Al₇P₆Sb [Cm] (uniaxial ε_[010] = +1.5%, ε⊥ = 0) was studied in HSE06 hybrid DFT, where its calculated smallest direct gap equals 1.336 eV. KZnInCl6 [P312] was studied in G0W0+BSE, where its binding energy of the lowest direct exciton equals 1.258 eV, its energy of the lowest bright exciton equals 5.553 eV and its refractive index at 589 nm with excitons equals 1.778.